Calculated properties

PdPtZn<sub>4</sub> in C2/m by r²SCAN → electric field gradient V<sub>zz</sub> at Pt 11.1 ×10²¹ V/m², electric field gradient asymmetry η at the platinum nucleus 0.52
MnPd<sub>6</sub>Zn in P4/mmm by r2SCAN + spin-orbit coupling → anisotropy constant K -0.057 MJ/m³, magnetic anisotropy energy (MAE) -0.042 meV per magnetic atom